First-principles data

[SCAN] Sn2Si3CGe4 (space group Imm2), +2% biaxial strain in the (001) plane, other dimensions held: electronic DOS in a window of about ±0.2 eV centered on the Fermi energy = 0.100 states/eV per atom
[PBEsol] L12 Au₃Cu, +1% axial strain in the [001] direction (remark: doubtful): electronic DOS in a window of about ±0.2 eV centered on the Fermi energy = 0.317 states/eV per atom
[PW91] LiAg₂Ge (space group Fm3̄m, cubic): electronic DOS in a window of about ±0.2 eV centered on the Fermi energy = 0.253 states/eV per atom, mean Fermi velocity ⟨vF⟩ = 9.872 10⁵ m/s
[optB88-vdW] AuCuSn₂ (space group P3̄m1, trigonal): electronic DOS in a window of about ±0.2 eV centered on the Fermi energy = 0.319 states/eV per atom
[PBE+D3(BJ)] In₂NP (space group R3m, rhombohedral): electronic DOS in a window of about ±0.2 eV centered on the Fermi energy = 0.122 states/eV per atom
[TPSS] Ti2Sn (space group P63/mmc), -1% biaxial strain in the (0001) plane (remark: doubtful): electronic DOS in a window of about ±0.2 eV centered on the Fermi energy = 0.562 states/eV per atom
[PW91] Hf₂ZrTiN₄ (space group Cmmm, orthorhombic): electronic DOS in a window of about ±0.2 eV centered on the Fermi energy = 0.354 states/eV per atom
[r2SCAN] HfNi4Sn (space group F-43m), +2% biaxial strain in the (001) plane, other dimensions held: electronic DOS in a window of about ±0.2 eV centered on the Fermi energy = 0.861 states/eV per atom, strain energy Es = 12.74 meV per atom, mean in-plane normal stress in the tension-positive convention = 7.471 GPa
[LDA] TaNbSe₃ (space group P2₁/m, monoclinic): electronic DOS in a window of about ±0.2 eV centered on the Fermi energy = 0.451 states/eV per atom
[PBEsol] MnFeCo3Ni3 (space group R-3m), +1.6% biaxial strain in the (0001) plane: electronic DOS in a window of about ±0.2 eV centered on the Fermi energy = 1.197 states/eV per atom, spin polarisation near the Fermi level = -20.65 %, largest atomic spin magnetic moment = 2.762 μB, mean in-plane normal stress in the tension-positive convention = 7.032 GPa
[r2SCAN+rVV10] AuO₂ (space group Fmmm, orthorhombic): electronic DOS in a window of about ±0.2 eV centered on the Fermi energy = 0.755 states/eV per atom, mean Fermi velocity ⟨vF⟩ = 2.533 10⁵ m/s
[WC] TaSi (space group I4₁md, tetragonal): electronic DOS in a window of about ±0.2 eV centered on the Fermi energy = 0.831 states/eV per atom, mean Fermi velocity ⟨vF⟩ = 2.449 10⁵ m/s
[RPBE] TiVMnFe (space group P4mm) (remark: doubtful): electronic DOS in a window of about ±0.2 eV centered on the Fermi energy = 0.289 states/eV per atom
[PBEsol] Ta₃Nb₂C₅ (space group C2/m, monoclinic), -1% isotropic strain within the (001) plane: electronic DOS in a window of about ±0.2 eV centered on the Fermi energy = 0.322 states/eV per atom, strain energy Es = 5.217 meV per atom, mean in-plane normal stress in the tension-positive convention = -7.572 GPa
[PBE] CoFe (space group Cmmm), -1% uniaxial strain along [001]: electronic DOS in a window of about ±0.2 eV centered on the Fermi energy = 0.862 states/eV per atom, mean Fermi velocity ⟨vF⟩ = 3.603 10⁵ m/s, spin polarisation near the Fermi level = -61.62 %, largest atomic spin magnetic moment = 2.531 μB [expt.: unstrained CoFe (Pm-3m): ordered moment = 2.9 μB (for Fe)]
[TPSS] Ba₄BiSb (space group I4mm, tetragonal), (001) biaxial strain, ε∥ = -3%, ε⊥ = 0 (remark: doubtful): electronic DOS in a window of about ±0.2 eV centered on the Fermi energy = 0.678 states/eV per atom